Calculated properties

Crystal  Space group  Case  Method  Remark  Result
InAl4BAs6  P3m1  Ge substituting for As (site 4 of 6), 1 in 24  PBE0-1/3  -  calculated max. energy gap near E_F 0.387 eV; calculated ε(lowest unoccupied) − ε(highest occupied) 0.000 eV
ordered Ba0.5Ca1.5Ge  Pmc21, #26  (010) facet, 9.0 Å thin film  LDA  doubtful: it includes the strain energy of another functional's geometry  specific surface energy 0.8 J/m²